Q: What does r2SCAN meta-GGA give for CuPt6Pd in P4/mmm?
A: The volume is 14.8 Å³/atom.

Task: estimate the r2SCAN meta-GGA result for orthorhombic lead magnesium tungstate.
Answer: energy above hull 0.0 meV/atom, cohesive energy 5.34 eV/atom, density 9.14 g/cm³ and formation energy with spin-orbit coupling -2.032 eV/atom
In the lab, Pb2MgWO6 (C2221) shows a density of 9190 kg/m³.

Q: What does r2SCAN+rVV10 give for Np2RbS6 in Immm?
A: The sizes of spin moments (with spin-orbit coupling, Np) is 3.11 μB.

Q: What does r2SCAN meta-GGA give for GaRh3La2 in R-3m?
A: The nearest neighbours (Rh–Ga) is 2.59 Å and the nearest neighbours (La–Rh) is 2.89 Å.

Task: estimate the r2SCAN+rVV10 result for In3TlCs2I6 in C2/m.
Answer: volume 44.3 Å³/atom

Task: estimate the r2SCAN shifted to the HSE06 gap result for K2UB2O7 in C2/c.
Answer: refractive index at long wavelengths 1.70, electronic permittivity 2.88, refractive index at 589 nm 1.72, birefringence at long wavelengths 0.071, birefringence at 589 nm 0.070 and Abbe number 37

Q: What does r2SCAN meta-GGA give for Ga2Co in Cmcm?
A: The nearest neighbours (Co–Ga) is 2.36 Å.

Task: estimate the r2SCAN meta-GGA result for Al8PdTi2 in P4/mmm.
Answer: reflectance (450 nm) 51 %, reflectance (550 nm) 50 %, reflectance (633 nm) 51 % and reflectance (650 nm) 50 %

Task: estimate the r2SCAN meta-GGA result for Sn3ZnAg12 in P4/mmm.
Answer: mean Bader basin volume (Ag) 18.0 Å³, mean Bader basin volume (Zn) 14.0 Å³ and mean Bader basin volume (Sn) 20.6 Å³

Q: What does r2SCAN meta-GGA give for PdCa6Si2 in P-62m?
A: The nearest neighbours (Ca–Si) is 2.99 Å and the nearest neighbours (Ca–Pd) is 3.05 Å.

Q: What does r2SCAN meta-GGA give for In2ZrHf in Cmmm?
A: The states at the Fermi level is 0.55 per eV per atom.

Task: estimate the r2SCAN meta-GGA result for Au4Mg3Ca in P4/mmm.
Answer: wavelength (dip in reflectance) 670 nm and reflectance (dip in reflectance) 80 %